Calculated properties

r2SCAN gives MgAl2O4 (Fd-3m) (spinel structure, in shear on (111) along [-1-12], other stresses relaxed) (remark: past the first instability in r2SCAN) a shortest Al-O distance (among the unstrained crystal's neighbours, at the highest stress) of 1.84 Å, a longest Al-O distance (among the unstrained crystal's neighbours, at the highest stress) of 2.29 Å, a shortest Mg-O distance (among the unstrained crystal's neighbours, at the highest stress) of 1.89 Å and a longest Mg-O distance (among the unstrained crystal's neighbours, at the highest stress) of 2.05 Å.